Calculated properties

With r²SCAN shifted to the HSE06 gap, we obtain for Ca4SbPO (I4mm) a refractive index at long wavelengths of 2.63, an electronic permittivity of 6.90, a refractive index at 589 nm of 3.11, a birefringence at long wavelengths of 0.049, a birefringence at 589 nm of 0.327 and an onset of direct absorption at 1 per μm of 2.05 eV.